1. CeYC2Cl2 (Cm, no. 8): r2SCAN+rVV10 smallest carbon–carbon separation d_min 1.33 Å, closest Y–C contact distance 2.33 Å, closest Ce–C contact distance 2.39 Å, closest Y–Cl contact distance 2.74 Å, closest Ce–Cl contact distance 2.85 Å
2. SrZn (P63/mmc, no. 194): r2SCAN+rVV10 net magnetization 0.03 μB per atom
3. (110)-oriented double perovskite Ba2DyNbO6 surface, terminated by 2 O, with Ba2DyNbO2 beneath, from the bulk band edges: HSE (remark: 4f levels left out) ionization potential 6.58 eV
4. (010)-oriented BaAu2GeSe4 surface (I222, no. 23), terminated by 2 Se, with BaAu2Ge beneath: r2SCAN+rVV10 surface energy γ 0.30 J/m²
5. TaW8Mo3 (C2/m), (100) surface, ending in TaMo over WMo: r²SCAN WF 3.60 eV
6. Ba2In (Pnma), dilute Sn solute: r²SCAN (remark: it replaces In) solution enthalpy at the solid solubility limit 0.04 eV, solute relaxation volume 1.4 Å³ per solute atom
7. HfSnBr6 (P-31c): HSE calculated monolayer band gap 3.61 eV
8. bixbyite In2O3 (Ia-3, no. 206), Sn(In)-Va(O): r²SCAN E(d = 4.78 Å) − E(nearest pair) for q = +3 (lowest found) -0.27 eV, E(d = 4.98 Å) − E(nearest pair) for q = +3 (lowest found) -0.25 eV
9. BaGe2As2 (P42mc, no. 105), H(i) defect: r2SCAN+rVV10 with HSE06 band edges E(−1/+1) - E_VBM 0.41 eV, E_CBM - E(−1/+1) 0.28 eV
10. LuYO3 (C2), (21-1) surface, ending in 3 O over 3 O and 3 O, from the bulk band edges: r²SCAN electron affinity 1.64 eV
11. defect chalcopyrite ZnAl2Te4, Nd(Zn) defect: HSE (remark: 4f levels left out) E(0/+1) - E_VBM 1.81 eV, E_CBM - E(0/+1) 0.64 eV, E(−1/0) - E_VBM 2.22 eV, E_CBM - E(−1/0) 0.22 eV
12. Ba2MgGa2P4 (C2/m, no. 12), La(Ba) defect, in the growth limit that most favours this defect: r2SCAN with HSE06 band edges formation energy with the Fermi level at midgap 0.64 eV
13. HgP2 (P43212, no. 96), O(P) defect, Wyckoff position 8b at (0.02, 0.02, 0.63), most favourable chemical potential limit for the defect: r2SCAN with HSE06 band edges formation energy with the Fermi level at midgap 1.97 eV
14. (011)-oriented Nd3TaO7 surface (C2221, no. 20), O-terminated, with O, O and 2 O beneath, from the bulk band edges: HSE (remark: 4f levels left out) electron affinity 1.77 eV
15. CaB4S7 (Pmn21, no. 31), Li(Ca) defect, in the growth limit that most favours this defect: r2SCAN with HSE06 band edges (remark: further charges may be stable) formation energy with the Fermi level at midgap -0.03 eV
16. (101)-oriented Ca2MnO4 surface (I4/mmm, no. 139), MnO-terminated, with O beneath, from the bulk band edges: r2SCAN+U ionization potential 5.47 eV